Calculated properties

TeZn, As_Zn defect, charge +1
functional: DFT (PBEsol)
remark: from a small supercell, whose images affect the defect strongly
diagonal element of the isotropic on-site force-constant matrix of As: 6.4 eV/Å²